We ran WC on rhombohedral Ni₃B (space group R3̄c) (constrained to the Ni₃C lattice) and found that its theoretical E_gap is 0.0 eV. In experiments on unstrained Ni3B (Pnma), the band gap is 0 eV (a metal, no gap). When Pt2Mo-type VNi₂ (space group Immm) is calculated with r2SCAN, the DOS within ~0.2 eV of E_F is 0.820 states/eV per atom and the ⟨v_F⟩ is 3.621 10⁵ m/s. We ran PBE+D3(BJ) on BiPF10 (space group P-1) and found that its lowest Γ-point phonon frequency excluding acoustic modes (imaginary reported as negative) is 46.32 cm-1. When hieratite (K₂SiF₆) is calculated with PBEsol, the m_e* is 0.56 m₀. We ran MACE-MPA-0 (machine-learned potential) on GePb2O6 (space group C222) (remark: without LO-TO splitting) and found that its ω_max(Γ) is 730 cm-1. We ran PET-OMat-S (machine-learned potential) on orthorhombic Ni₃Fe (space group Pmmn) and found that its total energy with respect to the R3̄m structure is -54.88 meV/atom. When monoclinic TaTiW₂ (space group P2/m) is calculated with PBEsol (remark: without LO-TO splitting), the ω_max(Γ) is 271 cm-1. When rhombohedral ordered InP₀.₄As₀.₆ (space group R3m) is calculated with PET-OMAD-S (machine-learned potential), the volume per atom is 27 Å³/atom.